Within DFT-HSE06, RhAg2F6 (P42/mnm, No. 136) is found to have a calculated bandgap energy of 0.90 eV. Within DFT-r2SCAN, AgLiGeO2 (P42/mnm, No. 136) is found to have an average volume per atom of 15.8 Å³/atom. Within DFT-r2SCAN, MnAlF7 (Imma) is found to have a ΔEf of -3.12 eV/atom. Within r2SCAN+rVV10, AgYBaTe3 (Cmcm, No. 63) is found to have a magnetic moment per atom of 0.00 Bohr magnetons per atom. Within DFT-r2SCAN, MnZn3PrN4 (Pm, No. 6) (remark: 4f levels left out) is found to have a calculated bandgap energy of 0.00 eV. Within DFT-PBEsol, Fe12Mo12C5 (F-43m, No. 216) is found to have a magnetic moment per atom of 0.00 Bohr magnetons per atom. BaSn2O5 (Cmmm) was studied in DFT-r2SCAN, where its ΔEf equals -2.12 eV/atom. the (10-14) InFeO3 surface (R32, No. 155) was studied in DFT-r2SCAN, where its surface energy σ equals 1.24 J/m². Within DFT-r2SCAN, Ti2La3N6 (I4/mmm, No. 139) is found to have a magnetic moment per atom of 0.00 Bohr magnetons per atom. Within r2SCAN+U, ThScMnO5 (Pc, No. 7) is found to have a theoretical density of 6.92 g/cc and a formation energy with respect to competing phases of 71 meV per atom. Within r2SCAN+U, MoFeMn2O6 (P1, No. 1) is found to have a modulus of rigidity of 62 GPa and a Young's modulus E of 165 GPa. Co2PrAs2 (I4/mmm, No. 139) (compare: mixture) was studied in RPBE (remark: 4f levels left out), where its volume V from the Hammer–Hansen–Nørskov functional (RPBE) equals 17.47 Å³/atom and its energy of formation E_f at the RPBE level equals -0.644 eV/atom. Within r2SCAN+rVV10, Mg2OCN2 (C2/m, No. 12) is found to have a ΔEf of -1.51 eV/atom. Within DFT-r2SCAN, CuFe2Zr (R3m, No. 160) (remark: the magnetic order is undecided) is found to have a site magnetic moment (max.) of 3.15 μ_B, a magnetic polarization J of 0.80 T, a magnitude of the spin polarization at the Fermi level of 3 % and an energy change from FM to the most stable non-FM ordering of 0.0 meV per magnetic atom. NaBiCu2F8 (I422) was studied in r2SCAN+U, where its calculated bandgap energy equals 3.18 eV. Within DFT-r2SCAN, Li3Te2 (C2) is found to have an average volume per atom of 24.4 Å³/atom.